r²SCAN on HSE06 geometries gives a rhodium substitutional on silicon in zinc blende SiC (3C polytype, charge 0, spin 1/2, about C3v symmetry, nucleus: Si with 4 C at 1.86 to 1.89 Å, 3.1 Å from the atom with the most spin, mean of 3 alike) (remark: the isotropic part lacks core polarization) an isotropic part of the ²⁹Si hyperfine tensor of 11.6 MHz and an axial spin-dipolar term b of the ²⁹Si A-tensor (A∥ = a_iso + 2b) of -0.36 MHz.